Crystal, Space group, Case, Functional, Result, measured
rhombohedral BeCu4O6, R-3m, -, SevenNet-l3i5 (machine-learned potential), lowest optical phonon at the zone centre (negative if imaginary) -226.5 cm⁻¹, -
wurtzite InSb, P63mc, -1% biaxial strain in the (0001) plane, PET-OMAD-S+D3(BJ) (machine-learned potential), lowest optical phonon at the zone centre (negative if imaginary) 28.62 cm⁻¹, -
AlZrCN, P4/mmm, +1.5% biaxial strain in the (001) plane, PBEsol, lowest optical phonon at the zone centre (negative if imaginary) 77.77 cm⁻¹, -
hexagonal rhenium diboride, P63/mmc, -1% uniaxial strain along [1-100], r2SCAN, lowest optical phonon at the zone centre (negative if imaginary) 153.1 cm⁻¹, -
rhombohedral InAl3O6, R-3, -, PBE, lowest optical phonon at the zone centre (negative if imaginary) 131.6 cm⁻¹, -
rhombohedral Zn2STe, R3m, -0.8% biaxial strain in the (0001) plane, PET-OMAD-S (machine-learned potential), lowest optical phonon at the zone centre (negative if imaginary) 50.19 cm⁻¹, -
In3Al2As4Sb, Cm, -, PET-OMAD-S (machine-learned potential), lowest optical phonon at the zone centre (negative if imaginary) 44.69 cm⁻¹, -
orthorhombic TaW3Se8, Pmm2, -, GFN1-xTB (tight binding), lowest optical phonon at the zone centre (negative if imaginary) 20.48 cm⁻¹, -
rhombohedral Nb5C2Ge2Sn, R3m, -, PET-MAD-S 1.6 (machine-learned potential), lowest optical phonon at the zone centre (negative if imaginary) -53.26 cm⁻¹, -
CdS, P63mc, -, r2SCAN, lowest optical phonon at the zone centre (negative if imaginary) 20.04 cm⁻¹; mean electronic relative permittivity 5.479; long-wavelength refractive index (mean over directions) 2.341, "CdS (phase not stated): refractive index 2.51 (at 589 nm, hexagonal form); CdS (wurtzite, P63mc): electronic permittivity 5.31"
indium monophosphide, -, +1.5% biaxial strain in the (001) plane, GFN1-xTB (tight binding), lowest optical phonon at the zone centre (negative if imaginary) 325.0 cm⁻¹, -
hexagonal LaNi2, P6/mmm, -, PBEsol, lowest optical phonon at the zone centre (negative if imaginary) 105.2 cm⁻¹, -